DD-r²SCAN gives C_O-H_i in hafnium zirconate (HfZrO4) (Pc) (O position, neighbour shell 1 Hf + 2 Zr averaging 2.11 Å, spin moment 0 μB at q = +3, 1 μB at q = +2, metastable at q = +2) (remark: it has rearranged away from the named sites; one charge is never the lowest (negative U); the carrier changes its orbital on the way; the host also self-traps holes; such barriers missed their lab check, and real ones can be far lower) a classical capture barrier from the configuration-coordinate curves (hole capture at charge +2) of 0.13 eV and a Marcus capture barrier (hole capture at charge +2) of 0.06 eV. HISS predicts that the As_Zn defect in B4 zinc monoxide (spin state with total moment 0 μB for defect charge +3 and 1 μB for defect charge +2) (remark: one charge is never the lowest (negative U); such barriers missed their lab check, and real ones can be far lower) has a classical capture barrier from the configuration-coordinate curves (hole capture at charge +2) of 0.13 eV.